Computed values

SnSb₂Te₃ [#164] was studied in r2SCAN+rVV10, where its 11 component of the elastic stiffness tensor in Voigt notation equals 60.5 GPa, its 12 component of the elastic stiffness tensor in Voigt notation equals 35.5 GPa, its 13 component of the elastic stiffness tensor in Voigt notation equals 25.1 GPa, its 33 component of the elastic stiffness tensor in Voigt notation equals 37.2 GPa, its 44 component of the elastic stiffness tensor in Voigt notation equals 6.4 GPa and its 14 component of the elastic stiffness tensor in Voigt notation equals -4.3 GPa. Within r2SCAN+rVV10, C₁₀H₁₈N₂O₇ [#7] is found to have a 11 component of the elastic stiffness tensor in Voigt notation of 43.6 GPa, a 12 component of the elastic stiffness tensor in Voigt notation of 12.3 GPa, a 13 component of the elastic stiffness tensor in Voigt notation of 14.8 GPa, a 22 component of the elastic stiffness tensor in Voigt notation of 41.6 GPa, a 23 component of the elastic stiffness tensor in Voigt notation of 13.6 GPa and a 33 component of the elastic stiffness tensor in Voigt notation of 37.9 GPa. MoMnS₄ [#187] was studied in r2SCAN+rVV10, where its 11 component of the elastic stiffness tensor in Voigt notation equals 178 GPa, its 12 component of the elastic stiffness tensor in Voigt notation equals 44.0 GPa, its 13 component of the elastic stiffness tensor in Voigt notation equals 13.5 GPa, its 33 component of the elastic stiffness tensor in Voigt notation equals 41.3 GPa and its 44 component of the elastic stiffness tensor in Voigt notation equals 12.9 GPa. Within r²SCAN, Ba2Mg12Au7 [P-6] is found to have a 11 component of the elastic stiffness tensor in Voigt notation of 76.3 GPa, a 12 component of the elastic stiffness tensor in Voigt notation of 42.1 GPa, a 13 component of the elastic stiffness tensor in Voigt notation of 49.6 GPa, a 33 component of the elastic stiffness tensor in Voigt notation of 68.9 GPa and a 44 component of the elastic stiffness tensor in Voigt notation of 25.5 GPa. Within r²SCAN, RbH₂I₃O₉ [#1] is found to have a 24 component of the elastic stiffness tensor in Voigt notation of 0.1 GPa, a 25 component of the elastic stiffness tensor in Voigt notation of 3.1 GPa, a 26 component of the elastic stiffness tensor in Voigt notation of 4.4 GPa, a 34 component of the elastic stiffness tensor in Voigt notation of -2.4 GPa, a 35 component of the elastic stiffness tensor in Voigt notation of 4.1 GPa and a 36 component of the elastic stiffness tensor in Voigt notation of 1.3 GPa. Al₃MnSc₄ [#47] was studied in r²SCAN, where its 11 component of the elastic stiffness tensor in Voigt notation equals 100 GPa, its 12 component of the elastic stiffness tensor in Voigt notation equals 64.2 GPa, its 13 component of the elastic stiffness tensor in Voigt notation equals 63.9 GPa, its 22 component of the elastic stiffness tensor in Voigt notation equals 171 GPa, its 23 component of the elastic stiffness tensor in Voigt notation equals -2.0 GPa and its 33 component of the elastic stiffness tensor in Voigt notation equals 167 GPa. ZnCuNi₂Sc₄ [#166] was studied in r²SCAN, where its 11 component of the elastic stiffness tensor in Voigt notation equals 160 GPa, its 12 component of the elastic stiffness tensor in Voigt notation equals 75.3 GPa, its 13 component of the elastic stiffness tensor in Voigt notation equals 72.1 GPa, its 33 component of the elastic stiffness tensor in Voigt notation equals 163 GPa, its 44 component of the elastic stiffness tensor in Voigt notation equals 40.8 GPa and its 14 component of the elastic stiffness tensor in Voigt notation equals -3.0 GPa. AlGaPd₄Zr₂ [#164] was studied in r²SCAN, where its 11 component of the elastic stiffness tensor in Voigt notation equals 237 GPa, its 12 component of the elastic stiffness tensor in Voigt notation equals 136 GPa, its 13 component of the elastic stiffness tensor in Voigt notation equals 109 GPa, its 33 component of the elastic stiffness tensor in Voigt notation equals 254 GPa, its 44 component of the elastic stiffness tensor in Voigt notation equals 41.8 GPa and its 14 component of the elastic stiffness tensor in Voigt notation equals 3.2 GPa. AlZn₂Ni₅ [#139] was studied in r²SCAN, where its 11 component of the elastic stiffness tensor in Voigt notation equals 276 GPa, its 12 component of the elastic stiffness tensor in Voigt notation equals 107 GPa, its 13 component of the elastic stiffness tensor in Voigt notation equals 174 GPa, its 33 component of the elastic stiffness tensor in Voigt notation equals 208 GPa, its 44 component of the elastic stiffness tensor in Voigt notation equals 133 GPa and its 66 component of the elastic stiffness tensor in Voigt notation equals 82.1 GPa. MoLuO₄Cl [#2] was studied in r²SCAN, where its 24 component of the elastic stiffness tensor in Voigt notation equals -2.4 GPa, its 25 component of the elastic stiffness tensor in Voigt notation equals 3.4 GPa, its 26 component of the elastic stiffness tensor in Voigt notation equals -17.1 GPa, its 34 component of the elastic stiffness tensor in Voigt notation equals -4.8 GPa, its 35 component of the elastic stiffness tensor in Voigt notation equals 1.9 GPa and its 36 component of the elastic stiffness tensor in Voigt notation equals 12.9 GPa. Within r²SCAN, Zn₅Pt₂Ca [#71] is found to have a 44 component of the elastic stiffness tensor in Voigt notation of 18.4 GPa, a 55 component of the elastic stiffness tensor in Voigt notation of 31.3 GPa and a 66 component of the elastic stiffness tensor in Voigt notation of 31.3 GPa. Within r²SCAN, Zn₂Pr [#74] is found to have a 11 component of the elastic stiffness tensor in Voigt notation of 125 GPa, a 12 component of the elastic stiffness tensor in Voigt notation of 34.9 GPa, a 13 component of the elastic stiffness tensor in Voigt notation of 40.7 GPa, a 22 component of the elastic stiffness tensor in Voigt notation of 93.9 GPa, a 23 component of the elastic stiffness tensor in Voigt notation of 43.0 GPa and a 33 component of the elastic stiffness tensor in Voigt notation of 63.0 GPa. Within r2SCAN+U, VPO₄ [#62] is found to have a 44 component of the elastic stiffness tensor in Voigt notation of 89.7 GPa, a 55 component of the elastic stiffness tensor in Voigt notation of 61.6 GPa and a 66 component of the elastic stiffness tensor in Voigt notation of 70.4 GPa. Within r2SCAN+U, Pd₃FeBi₂O₈ [#2] is found to have a 44 component of the elastic stiffness tensor in Voigt notation of 68.0 GPa, a 55 component of the elastic stiffness tensor in Voigt notation of 65.2 GPa, a 66 component of the elastic stiffness tensor in Voigt notation of 51.8 GPa, a 14 component of the elastic stiffness tensor in Voigt notation of 13.0 GPa, a 15 component of the elastic stiffness tensor in Voigt notation of -13.9 GPa and a 16 component of the elastic stiffness tensor in Voigt notation of 5.1 GPa. MoRh6In [P4/mmm] was studied in r²SCAN, where its 11 component of the elastic stiffness tensor in Voigt notation equals 379 GPa, its 12 component of the elastic stiffness tensor in Voigt notation equals 183 GPa, its 13 component of the elastic stiffness tensor in Voigt notation equals 182 GPa, its 33 component of the elastic stiffness tensor in Voigt notation equals 350 GPa, its 44 component of the elastic stiffness tensor in Voigt notation equals 138 GPa and its 66 component of the elastic stiffness tensor in Voigt notation equals 171 GPa. Within r²SCAN, Ta₃Ba₇O₁₅ [#1] is found to have a 24 component of the elastic stiffness tensor in Voigt notation of -1.2 GPa, a 25 component of the elastic stiffness tensor in Voigt notation of 1.4 GPa, a 26 component of the elastic stiffness tensor in Voigt notation of 1.5 GPa, a 34 component of the elastic stiffness tensor in Voigt notation of 3.7 GPa, a 35 component of the elastic stiffness tensor in Voigt notation of 1.0 GPa and a 36 component of the elastic stiffness tensor in Voigt notation of 2.9 GPa. Within r²SCAN, Ta2S3 [P6322] is found to have a 11 component of the elastic stiffness tensor in Voigt notation of 229 GPa, a 12 component of the elastic stiffness tensor in Voigt notation of 60.4 GPa, a 13 component of the elastic stiffness tensor in Voigt notation of 66.1 GPa, a 33 component of the elastic stiffness tensor in Voigt notation of 204 GPa and a 44 component of the elastic stiffness tensor in Voigt notation of 83.0 GPa. Within r²SCAN, AlB2-type VB2 [P6/mmm] is found to have a 11 component of the elastic stiffness tensor in Voigt notation of 719 GPa, a 12 component of the elastic stiffness tensor in Voigt notation of 123 GPa, a 13 component of the elastic stiffness tensor in Voigt notation of 125 GPa, a 33 component of the elastic stiffness tensor in Voigt notation of 514 GPa and a 44 component of the elastic stiffness tensor in Voigt notation of 235 GPa. Within r²SCAN, RhNi₃Si₄ [#6] is found to have a 11 component of the elastic stiffness tensor in Voigt notation of 315 GPa, a 12 component of the elastic stiffness tensor in Voigt notation of 180 GPa, a 13 component of the elastic stiffness tensor in Voigt notation of 107 GPa, a 22 component of the elastic stiffness tensor in Voigt notation of 208 GPa, a 23 component of the elastic stiffness tensor in Voigt notation of 159 GPa and a 33 component of the elastic stiffness tensor in Voigt notation of 292 GPa. Al₄CaBaO₈ [#44] was studied in r²SCAN, where its 11 component of the elastic stiffness tensor in Voigt notation equals 164 GPa, its 12 component of the elastic stiffness tensor in Voigt notation equals 48.0 GPa, its 13 component of the elastic stiffness tensor in Voigt notation equals 52.1 GPa, its 22 component of the elastic stiffness tensor in Voigt notation equals 205 GPa, its 23 component of the elastic stiffness tensor in Voigt notation equals 64.8 GPa and its 33 component of the elastic stiffness tensor in Voigt notation equals 165 GPa. C₄H₁₂F₆N₁₀Si [#2] was studied in r2SCAN+rVV10, where its 11 component of the elastic stiffness tensor in Voigt notation equals 67.4 GPa, its 12 component of the elastic stiffness tensor in Voigt notation equals 24.0 GPa, its 13 component of the elastic stiffness tensor in Voigt notation equals 33.7 GPa, its 22 component of the elastic stiffness tensor in Voigt notation equals 33.5 GPa, its 23 component of the elastic stiffness tensor in Voigt notation equals 30.4 GPa and its 33 component of the elastic stiffness tensor in Voigt notation equals 51.9 GPa. Within r²SCAN, SrZnSnP₂O₈ [#2] is found to have a 45 component of the elastic stiffness tensor in Voigt notation of 4.5 GPa, a 46 component of the elastic stiffness tensor in Voigt notation of -3.0 GPa and a 56 component of the elastic stiffness tensor in Voigt notation of -8.7 GPa. Within r²SCAN, Al₅CuRh₆ [#65] is found to have a 44 component of the elastic stiffness tensor in Voigt notation of 124 GPa, a 55 component of the elastic stiffness tensor in Voigt notation of 124 GPa and a 66 component of the elastic stiffness tensor in Voigt notation of 93.8 GPa. Within r²SCAN, Ga₃PtSr₂ [#25] is found to have a 11 component of the elastic stiffness tensor in Voigt notation of 50.5 GPa, a 12 component of the elastic stiffness tensor in Voigt notation of 33.6 GPa, a 13 component of the elastic stiffness tensor in Voigt notation of 47.0 GPa, a 22 component of the elastic stiffness tensor in Voigt notation of 115 GPa, a 23 component of the elastic stiffness tensor in Voigt notation of 40.8 GPa and a 33 component of the elastic stiffness tensor in Voigt notation of 105 GPa.